Ca2PbSn5 (space group Pmmm, No. 47), applied [100]–[001] shear of +3%
functional: PET-MAD-S 1.6 (machine-learned potential)
energy relative to the unstrained structure: 1.290 meV/atom
σ_shear: 0.482 GPa

Au3Ag3Sn2 (space group Pm, No. 6), applied [001]–[010] shear of +3%
functional: PBEsol
energy relative to the unstrained structure: 0.090 meV/atom
σ_shear: 0.055 GPa

LuScTa2Se8 (space group Cm), +1.5% biaxial strain in the (010) plane
functional: MACE-MPA-0+D3(BJ) (machine-learned potential)
energy relative to the unstrained structure: 1.823 meV/atom
direction-averaged in-plane stress σ_ip (positive for tension): 0.766 GPa

Si3GeC2 (space group Cc, No. 9), (001) biaxial strain, ε_∥ = +2.4%, ε_⊥ = 0
functional: r2SCAN
energy relative to the unstrained structure: 19.14 meV/atom
direction-averaged in-plane stress σ_ip (positive for tension): 9.202 GPa

CuAu-I ordered InGaAs2 (space group P-4m2), -1.5% biaxial strain in the (001) plane
functional: PET-MAD-S 1.6 (machine-learned potential)
energy relative to the unstrained structure: 3.106 meV/atom
direction-averaged in-plane stress σ_ip (positive for tension): -1.324 GPa

In3PAsSb (space group Cm), +2.25% biaxial strain in the (001) plane
functional: PBE+D3(BJ)
energy relative to the unstrained structure: 7.390 meV/atom
direction-averaged in-plane stress σ_ip (positive for tension): 1.766 GPa

Ti2NbVS8 (space group Pmmm, No. 47), applied [010]–[100] shear of +4.5%
functional: AM05
remark: doubtful
energy relative to the unstrained structure: 6.296 meV/atom
σ_shear: 2.360 GPa

HfTiRu2O8 (space group P2/m), -1.2% uniaxial strain along [100]
functional: PBEsol
energy relative to the unstrained structure: 0.618 meV/atom
uniaxial stress σ (positive in tension): -1.319 GPa

Ta3N5 (space group Cmcm, No. 63), (001) biaxial strain, ε_∥ = +1.6%, ε_⊥ = 0
functional: PBE
energy relative to the unstrained structure: 11.66 meV/atom
direction-averaged in-plane stress σ_ip (positive for tension): 8.865 GPa

bromellite (BeO), applied [0001]–[11-20] shear of +1.12%
functional: PBEsol
energy relative to the unstrained structure: 0.365 meV/atom
σ_shear: 1.533 GPa

GaAs, under biaxial strain of +0.75% in the (001) plane
functional: PBE
energy relative to the unstrained structure: 0.854 meV/atom
direction-averaged in-plane stress σ_ip (positive for tension): 0.771 GPa

wurtzite GaN (space group P63mc), +3.6% shear strain between [0001] and [11-20]
functional: GFN1-xTB (tight binding)
energy relative to the unstrained structure: 2.214 meV/atom
σ_shear: 1.516 GPa

Li2SbOF5 (space group P3_1, No. 144), under biaxial strain of -0.8% in the (0001) plane
functional: MACE-MPA-0 (machine-learned potential)
energy relative to the unstrained structure: 0.390 meV/atom
direction-averaged in-plane stress σ_ip (positive for tension): -0.678 GPa

TiTa2NbC4 (space group P2/m, No. 10), uniaxial [010] strain of -1.6%
functional: MACE-MPA-0 (machine-learned potential)
energy relative to the unstrained structure: 4.448 meV/atom
uniaxial stress σ (positive in tension): -8.158 GPa

Pt2GeSi (space group Pmn2_1, No. 31), under biaxial strain of -0.5% in the (010) plane
functional: PET-OMat-S (machine-learned potential)
energy relative to the unstrained structure: 0.448 meV/atom
direction-averaged in-plane stress σ_ip (positive for tension): -0.914 GPa

YSc4N5 (space group R-3m), -1% uniaxial strain along [0001]
functional: MACE-MPA-0+D3(BJ) (machine-learned potential)
energy relative to the unstrained structure: 1.469 meV/atom
uniaxial stress σ (positive in tension): -3.970 GPa